First-principles data

* Ru(C2H5)(CO)* fragmentation step giving Ru(CO)* + C2H5* on an Ru(10-11) slab: rev-vdW-DF2 (remark: this method missed its lab check) energy barrier for the surface reaction from the adsorbed initial state 0.22 eV
* amorphous-phase InGaZnO4, O atom (bonded to 1 In, 1 Ga and 1 Zn at 1.95 to 2.03 Å), defect-free quenched configuration #2: r2SCAN with semicore states (remark: such values missed their lab check; a learned potential made the glass; the sign means little, as η is near 1) ¹⁷O C_Q -4.81 MHz
* aqueous conversion of [Ti(OH)4(H2O)2] and C2H5NO2 into [Ti(C2H4NO2)(OH)3(H2O)] with elimination of 2 H2O, ligand, in any protonation state: glycinate: r2SCAN-D4/SMD//B3LYP-D4 with no outer waters (remark: not checked against measurements, and ωB97M-V/SMD's mean absolute error on binding constants is 8.1 log units) decadic logarithm of K_eq at 25 °C 7.6
* gaseous Rh(hfac)(CO), name: carbonyl(hexafluoroacetylacetonato)rhodium: B2GP-PLYP-D3(BJ)//ωB97X-D3(BJ) (remark: not checked against measurements) vertical ionization energy 8.77 eV, adiabatic ionization potential 8.60 eV, EA_vert 2.29 eV, EA (adiabatic) 2.62 eV, VDE (anion) 3.23 eV